r²SCAN predicts that an ordered alloy with Al on 1 of 2 Ga sites in GaN in P63mc (hexagonal wurtzite, P3m1-symmetric GaAlN2 cell with no net charge, containing pure Al (0001) atomic layers, stretched along [0001], free of lateral and shear stress) has a transverse strain (perpendicular to the load and to [2-1-10], at 15% tensile strain) of -1.2 %, a transverse strain (perpendicular to the load and to [2-1-10], at 16.2% tensile strain) of -1.1 % and a transverse strain (perpendicular to the load and to [2-1-10], at 17.5% tensile strain) of -1.0 %. PBE0-D3(BJ)//ωB97X-D3(BJ) predicts that the gas-phase DEA reaction WHCl + e⁻ → WH + Cl⁻ (remark: not checked against measurements) has a thermochemical threshold energy at 0 K of 0.80 eV. RPBE//rev-vdW-DF2 predicts that the Si-terminated MoSi2(10-11) slab (hexagonal bulk structure) with HF adsorbed (remark: the same calculation in rev-vdW-DF2 missed its lab check) has an adsorption energy (negative if bound) of -0.07 eV. PBE0-D3(BJ)/SMD//B3LYP-D4 with 12 explicit outer waters predicts that the ligand exchange reaction [Ni(H2O)6]²⁺ + C7H6N2 → [Ni(C7H6N2)(H2O)5]²⁺ + H2O in water (ligand, in any protonation state: benzimidazole) (remark: the same calculation in ωB97M-V/SMD missed its lab check; the method's mean absolute error on like measurements is 2.2 log units) has a log10 of the binding constant at 25 °C of 4.4. harmonic transition-state theory on RPBE//rev-vdW-DF2 gives the reaction Ru(EtCp)(dmpd)* → Ru(EtCp)* + dmpd* on Ru(0001) precovered with 0.6 (EtCp) per nm² (1.59 nm² cell, dmpd: 2,4-dimethylpentadienyl) (remark: any barrier to entering the layer is left out; only an estimate, as no saddle converged; may be too fast, as any rise to the separated fragments isn't counted) a log10 of the reaction probability per collision from the gas (300 °C, if the layer doesn't block it) of -19.1. rev-vdW-DF2 gives the reaction cyclo[CCHCHCHCH]* → CHCHCHCHC* on Al/Rh-terminated RhAl(110) (remark: not checked against measurements) a reaction energy (each species adsorbed separately) of 0.53 eV. scalar-relativistic r²SCAN predicts that the neon–iridium neutral-atom pair in isolation (lowest state identified, atoms colliding head-on, vs. initial relative kinetic energy) (remark: not checked against measurements) has a distance of closest approach (at 300 eV) of 0.732 Å, a distance of closest approach (at 1000 eV) of 0.521 Å and a distance of closest approach (at 3000 eV) of 0.3563 Å. r²SCAN gives polar orthorhombic ZrO2 with both Si substitution (3.12% of cation sites) and uncompensated O-site vacancies (3.12% of O sites) (cell and ions relaxed to zero stress, single Zr31SiO62 SQS cell, single-domain state, 1 along the long axis, 3 along P measured from the fluorite phase) (remark: not checked against measurements) an elastic constant C44 of 80 GPa, an elastic constant C55 of 73 GPa and an elastic constant C66 of 103 GPa. HSE predicts that O-site H (H_O) in an amorphous InGaZnO4 model cooled at 3 K/ps (E_F at the CBM, chemical potentials referenced to ½O2 and ½H2) (remark: a learned potential made the glass; not checked against measurements) has a standard deviation over sites of the formation energy (charge +1) of 0.43 eV. binary-encounter-Bethe (BEB) theory on Hartree-Fock orbitals with an ωB97M-V threshold predicts that gaseous SeO2(OH)2 (name: dihydroxodioxoselenium) (remark: not checked against measurements) has an electron-impact ionization rate coefficient (Maxwellian electrons, kT = 2 eV) of 4e-17 m³/s, an electron-impact ionization rate coefficient (Maxwellian electrons, kT = 3 eV) of 5.4e-16 m³/s, an electron-impact ionization rate coefficient (Maxwellian electrons, kT = 5 eV) of 5.3e-15 m³/s and an electron-impact ionization rate coefficient (Maxwellian electrons, kT = 10 eV) of 3.9e-14 m³/s. r²SCAN+rVV10 gives wurtzite AlN with Zn on 16.7% of the cation sites and Zr on 16.7% of the cation sites ((0001) film at 0% biaxial strain, one quasi-random Al32Zn8Zr8N48 cell) (remark: not checked against measurements) a lattice constant a of 3.221 Å and a lattice constant c of 5.060 Å. r²SCAN predicts that a regular In-O bond near the interface of amorphous Al2O3 on amorphous In3GaZn2O8 (3.3 Å into the amorphous In3GaZn2O8 from interface 2, total charge 0, reaction: among the atoms of In-O + HF, a step that breaks Zn-O and O-H and forms Zn-O, Zn-O and O-H) (remark: one path at one site in one model; a more direct path may be much lower; only H's modes are counted; not checked against measurements) has a zero-point correction to the forward barrier (with hydrogen) of -0.080 eV, a zero-point correction to the forward barrier (with deuterium) of -0.057 eV, a zero-point correction to the reverse barrier (with hydrogen) of -0.073 eV, a zero-point correction to the reverse barrier (with deuterium) of -0.052 eV, a zero-point correction to the reaction energy (with hydrogen) of -0.007 eV and a zero-point correction to the reaction energy (with deuterium) of -0.005 eV. HSE06+rVV10 on r²SCAN+rVV10 geometries gives Re/1H-MoS2 free-standing monolayer with a four-S vacancy cluster made of two adjacent empty columns (one Re atom) (remark: the same calculation in r2SCAN+rVV10 missed its lab check) an energy relative to an adatom on the pristine sheet (at its deepest site) of -4.56 eV and an energy relative to an adatom on the pristine sheet (at the transition state for passing through) of -2.69 eV. HSE gives Fe on Al's site in α-Al2O3 in R-3c (charge 0, spin 5/2, about C3 symmetry, nucleus: Al with 6 O at 1.86 to 1.97 Å, 2.71 Å from the atom with the most spin) (remark: the isotropic part lacks core polarization) an isotropic ²⁷Al hyperfine coupling a of -0.15 MHz and an axial ²⁷Al hyperfine coupling b (A∥ = a + 2b) of 0.90 MHz. PBE0-D3(BJ)//ωB97X-D3(BJ) predicts that the gas-phase reaction Al(CH3)3 + HOSiH2OSiH2OH → Al(OSiH2OSiH2OH)(CH3)2 + CH4 (second reactant: a molecular model of a pair of neighbouring silanols; surface modeled: silica) (remark: not checked against measurements; a proton relay through the neighboring OH wasn't searched, and can be far lower) has an activation enthalpy at 298 K (from separated reactants, singlet path) of -35.3 kJ/mol. ωB97M-V//ωB97X-D3(BJ) gives the gas-phase dissociation NbF4(NHMe)⁻ → NbF4 + NHMe⁻ (remark: not checked against measurements) a dissociation energy at 0 K of 4.53 eV.